Computed values

monoclinic Lu2S3 (P2_1/m, no. 11)
functional: r2SCAN meta-GGA
mean atomic volume: 24.4 Å3/atom

RuWCN (Amm2)
functional: HSE06 hybrid DFT
calculated electronic band gap: 0.00 eV

tetragonal YEu4Ba (P4/mmm, no. 123)
functional: PET-OMat-S (machine-learned potential)
mean atomic volume: 43.6 Å3/atom

orthorhombic Al3InP3Sb (Pmm2, no. 25), +1.5% isotropic strain within the (001) plane
functional: DFT-LDA
calculated electronic band gap: 0.90 eV